Calculated properties

orthorhombic SrPd₂AsP₃ [Imm2, no. 44], biaxially strained by +0.8% in the (010) plane
functional: HSE06
strain energy: 1.589 meV per atom
average in-plane stress (σ_xx + σ_yy)/2 (tensile > 0): 1.545 GPa

Y3AgO [P4/mbm]
functional: HSE06
remark: doubtful: it includes the strain energy of another functional's geometry
formation energy per atom: -1.30 eV per atom